First-principles data

monoclinic MnGaNbO₅ (space group C2/c) was studied in PBE+U, where its energy of formation equals -2.48 eV/atom.
Within DFT-PBE, rhombohedral SnHf₅N₈ (space group R3̄m) is found to have a volume of 13.4 Å³/atom.
Within revPBE, SnSiC2 (space group P3m1) is found to have a hole mass (harmonic mean over directions) of 0.501 m_e.
Within DFT-PBEsol, rhombohedral Ti₂CN (space group R3̄m) (uniaxially strained by +0.8% along [0001]) is found to have a lattice constant a of 3.001 Å, a lattice constant c of 29.70 Å, a density of 5.238 g/cm³, a mean distance to the nearest neighbour of 2.117 Å, a shortest distance from Ti to its first shell of neighbours of 2.111 Å and a longest distance from Ti to its first shell of neighbours of 2.147 Å.
When PbZrO3 (Pm-3m) is measured, the C11 is 212 GPa (cubic perovskite, single crystal, paraelectric phase, 151 K above Tc, slightly clamped, Brillouin light scattering) and the C44 is 71.3 GPa (cubic perovskite, single crystal, paraelectric phase, about 151 K above the antiferroelectric transition, Brillouin light scattering). cubic PbZrO₃ (space group Pm3̄m) was studied in DFT-PBEsol, where its shear modulus (Hill average) equals 82.28 GPa, its Young's modulus (Hill average) equals 212.5 GPa, its elastic constant C11 equals 327.3 GPa, its elastic constant C12 equals 91.23 GPa and its elastic constant C44 equals 64.41 GPa.
tetragonal NiCoSi₂ (space group P4/mmm) (at the lattice parameters of RuCoSi₂) was studied in DFT (r2SCAN), where its density of states within about 0.2 eV of the Fermi level equals 0.569 states/eV per atom and its mean Fermi velocity equals 4.071 10⁵ m/s.
monoclinic TiTa₂NbC₄ (space group Cm) ((010)-plane biaxial strain: -3%) was studied in DFT-PBEsol, where its volume equals 10.3 Å³/atom.
rhombohedral BiCr₂SbO₆ (space group R3) was studied in PBE+U, where its net moment equals 0.60 μB/atom.